First-principles data

r²SCAN+rVV10 gives C5H3CuIN3S [P2_1/c] an average Bader volume per Cu atom of 13.6 Å3, an average Bader volume per C atom of 9.9 Å3, an average Bader volume per N atom of 16.3 Å3, an average Bader volume per H atom of 7.1 Å3, an average Bader volume per S atom of 25.5 Å3 and an average Bader volume per I atom of 45.6 Å3.
r²SCAN+rVV10 predicts that C4H6N4O7 [P-1] has an average Bader volume per C atom of 6.6 Å3, an average Bader volume per H atom of 4.5 Å3, an average Bader volume per O atom of 14.9 Å3 and an average Bader volume per N atom of 8.5 Å3.
r²SCAN+rVV10 predicts that C11H9N5O8 [Cc] has an average Bader volume per C atom of 8.7 Å3, an average Bader volume per H atom of 4.0 Å3, an average Bader volume per O atom of 15.6 Å3 and an average Bader volume per N atom of 9.9 Å3.
r2SCAN meta-GGA predicts that La8MgAl7O24 [Pm-3m] has an average Bader volume per La atom of 16.8 Å3, an average Bader volume per Mg atom of 4.0 Å3, an average Bader volume per Al atom of 3.0 Å3 and an average Bader volume per O atom of 11.7 Å3.
r²SCAN+rVV10 gives Cs2SrHg2I6 [C2/m] an average Bader volume per Cs atom of 41.8 Å3, an average Bader volume per Sr atom of 21.3 Å3, an average Bader volume per Hg atom of 29.6 Å3 and an average Bader volume per I atom of 55.3 Å3.
r²SCAN+U predicts that CsPuF5 [C2/c] has an average Bader volume per Cs atom of 37.1 Å3, an average Bader volume per Pu atom of 16.8 Å3 and an average Bader volume per F atom of 18.4 Å3.
r2SCAN meta-GGA gives MgZr6Bi [Amm2] an average Bader volume per Mg atom of 7.3 Å3, an average Bader volume per Zr atom of 24.0 Å3 and an average Bader volume per Bi atom of 33.9 Å3.
r²SCAN+U+rVV10 predicts that NiMn3O8 [R-3m] has an average Bader volume per Ni atom of 6.8 Å3, an average Bader volume per Mn atom of 6.7 Å3 and an average Bader volume per O atom of 12.0 Å3.
r2SCAN meta-GGA predicts that Cs2Be3Se4 [Ibam] has an average Bader volume per Cs atom of 34.1 Å3, an average Bader volume per Be atom of 2.5 Å3 and an average Bader volume per Se atom of 36.9 Å3.
r2SCAN meta-GGA gives SrCa3Mg3 [Cmmm] an average Bader volume per Sr atom of 28.8 Å3, an average Bader volume per Ca atom of 22.3 Å3 and an average Bader volume per Mg atom of 52.4 Å3.
r2SCAN meta-GGA gives La5Pd2Ga [I4/mcm] an average Bader volume per La atom of 26.8 Å3, an average Bader volume per Pd atom of 29.1 Å3 and an average Bader volume per Ga atom of 35.4 Å3.
r²SCAN+rVV10 gives Yb3SbBr3 [Pm-3m] an average Bader volume per Yb atom of 17.7 Å3, an average Bader volume per Sb atom of 44.2 Å3 and an average Bader volume per Br atom of 38.4 Å3.
r2SCAN meta-GGA predicts that CaPd3PtB [P6/mmm] has an average Bader volume per Ca atom of 13.5 Å3, an average Bader volume per Pd atom of 17.8 Å3, an average Bader volume per Pt atom of 22.2 Å3 and an average Bader volume per B atom of 7.1 Å3.
r2SCAN meta-GGA gives YSc2ZrSb2 [I4mm] an average Bader volume per Y atom of 17.3 Å3, an average Bader volume per Sc atom of 15.1 Å3, an average Bader volume per Zr atom of 22.8 Å3 and an average Bader volume per Sb atom of 37.2 Å3.
r²SCAN+rVV10 gives Fr2KAmCl6 [Fm-3m] an average Bader volume per Fr atom of 47.3 Å3, an average Bader volume per K atom of 18.8 Å3, an average Bader volume per Am atom of 19.2 Å3 and an average Bader volume per Cl atom of 36.6 Å3.
r2SCAN meta-GGA predicts that MgAg3Zn4 [Immm] has an average Bader volume per Mg atom of 5.9 Å3, an average Bader volume per Ag atom of 20.4 Å3 and an average Bader volume per Zn atom of 14.7 Å3.
r2SCAN meta-GGA predicts that Co2Pd2AsP [P4mm] has an average Bader volume per Co atom of 10.0 Å3, an average Bader volume per Pd atom of 15.5 Å3, an average Bader volume per As atom of 14.6 Å3 and an average Bader volume per P atom of 12.7 Å3.
r²SCAN+rVV10 predicts that Rb2Y2PaTe6 [C2/m] has an average Bader volume per Rb atom of 30.5 Å3, an average Bader volume per Y atom of 16.5 Å3, an average Bader volume per Pa atom of 23.3 Å3 and an average Bader volume per Te atom of 50.6 Å3.
r2SCAN meta-GGA gives Ba7Sr5W4N16 [P2_1] an average Bader volume per Ba atom of 26.7 Å3, an average Bader volume per Sr atom of 18.4 Å3, an average Bader volume per W atom of 12.4 Å3 and an average Bader volume per N atom of 19.7 Å3.
r2SCAN meta-GGA gives Sr2CaRh4Sb3 [P-4m2] an average Bader volume per Sr atom of 18.9 Å3, an average Bader volume per Ca atom of 12.9 Å3, an average Bader volume per Rh atom of 23.9 Å3 and an average Bader volume per Sb atom of 25.7 Å3.
r2SCAN meta-GGA gives ZrAgAuZn [F-43m] an average Bader volume per Zr atom of 14.2 Å3, an average Bader volume per Ag atom of 17.9 Å3, an average Bader volume per Au atom of 22.4 Å3 and an average Bader volume per Zn atom of 15.6 Å3.
r²SCAN+U gives NiMn2(PO4)3 [C2] an average Bader volume per Ni atom of 10.3 Å3, an average Bader volume per Mn atom of 7.1 Å3, an average Bader volume per P atom of 2.8 Å3 and an average Bader volume per O atom of 14.5 Å3.
r2SCAN meta-GGA predicts that LuAg5F8 [I-4] has an average Bader volume per Ag atom of 16.8 Å3, an average Bader volume per Lu atom of 10.9 Å3 and an average Bader volume per F atom of 11.6 Å3.
r2SCAN meta-GGA predicts that Sr2Rh2Ge [C2/c] has an average Bader volume per Sr atom of 19.4 Å3, an average Bader volume per Rh atom of 26.3 Å3 and an average Bader volume per Ge atom of 22.7 Å3.